{"compound": "AlTa2O6", "space_group": "P42/mnm", "method": "r2SCANh", "volume [Å³ per atom]": 10.6}
{"compound": "BaAg(SO4)2", "space_group": "C2/m", "method": "r2SCAN meta-GGA", "volume [Å³ per atom]": 15.8}
{"compound": "tetragonal NbMo₂O₆", "space_group": "#136", "method": "r2SCAN meta-GGA", "volume [Å³ per atom]": 11.5}
{"compound": "monoclinic Ba₂MgCoV₂F₁₄", "space_group": "#15", "method": "r2SCAN+U", "volume [Å³ per atom]": 13.2}